First-principles data

r²SCAN predicts that dibarium silicide (No. 189) has a colour CIELAB (L*) of 74, a colour CIELAB (a*) of 2, a colour CIELAB (b*) of 0.00 and a colour CIELAB (C*) of 2.
r²SCAN gives LaRhAs (No. 194) a colour CIELAB (L*) of 72, a colour CIELAB (a*) of 1, a colour CIELAB (b*) of 3 and a colour CIELAB (C*) of 4.
r²SCAN gives Ti2Ga3 (Fdd2) a colour CIELAB (L*) of 75, a colour CIELAB (a*) of 3, a colour CIELAB (b*) of 2 and a colour CIELAB (C*) of 4.
r²SCAN predicts that FePt3 (No. 194) has a colour CIELAB (L*) of 86, a colour CIELAB (a*) of -1, a colour CIELAB (b*) of 3 and a colour CIELAB (C*) of 3.
r²SCAN predicts that SrMgGe (P-62m) has a colour CIELAB (L*) of 80, a colour CIELAB (a*) of 1, a colour CIELAB (b*) of 4 and a colour CIELAB (C*) of 4.
r²SCAN gives LaPtCu (No. 194) a colour CIELAB (L*) of 75, a colour CIELAB (a*) of -1, a colour CIELAB (b*) of -2 and a colour CIELAB (C*) of 2.
r²SCAN gives NiZnAl4 (No. 141) a colour CIELAB (L*) of 70, a colour CIELAB (a*) of -3, a colour CIELAB (b*) of -22 and a colour CIELAB (C*) of 23.
r²SCAN gives LaMgZn2Al (No. 119) a colour CIELAB (L*) of 81, a colour CIELAB (a*) of -1, a colour CIELAB (b*) of 0.00 and a colour CIELAB (C*) of 1.
r²SCAN gives Zr4SbAs2P (No. 187) a colour CIELAB (L*) of 75, a colour CIELAB (a*) of 3, a colour CIELAB (b*) of 8 and a colour CIELAB (C*) of 8.
r²SCAN gives BiF4 (No. 141) a colour CIELAB (L*) of 29, a colour CIELAB (a*) of -10, a colour CIELAB (b*) of -1 and a colour CIELAB (C*) of 10.
r²SCAN gives YSc3Ni4 (No. 166) a colour CIELAB (L*) of 69, a colour CIELAB (a*) of 3, a colour CIELAB (b*) of 0.00 and a colour CIELAB (C*) of 3.
r²SCAN predicts that PdZnInGa (I4mm) has a colour CIELAB (L*) of 86, a colour CIELAB (a*) of 0.00, a colour CIELAB (b*) of 2 and a colour CIELAB (C*) of 2.